Q: What does LC-ωPBE-D3(BJ)/SMD//B3LYP-D4 with no outer waters give for the aqueous equilibrium [In(H2O)6]³⁺ + C3H3NS ⇌ [In(C3H3NS)(H2O)5]³⁺ + H2O (ligand, in any protonation state: thiazole) (remark: the same calculation in ωB97M-V/SMD missed its lab check; the method's mean absolute error on like measurements is 8.8 log units)?
A: The log10 of the binding constant at 25 °C is 3.4.

Q: What does ωB97X-D3(BJ) give for gaseous SF5Br⁺ (doublet, cation of: bromopentafluorosulfur)?
A: The largest F-S-F angle is 169 degrees.

Q: What does HSE06//r²SCAN+rVV10 give for the reaction O(surface) + F2(g) → 2 F(surface) + 1/2 O2(g) on SnO2(110) (rutile, fluorinated, 4.7 terminal + 4.7 bridging F per nm²) after 1:2 replacement of O by F at 2.3 O sites per nm² (1.29 nm² cell) (remark: not checked against measurements; a rebuilt layer, which a real surface needn't reach; sensitive to the slab's thickness)?
A: The mean reaction energy (from zero up to this coverage) is -3.35 eV.

Task: estimate the optB88-vdW//rev-vdW-DF2 result for the dissociation of adsorbed MoO(OH) into adsorbed MoO and OH on the Si-terminated Mo5Si3(110) surface (remark: this method puts whole depositions too far uphill).
Answer: reaction energy (each species adsorbed separately) 0.20 eV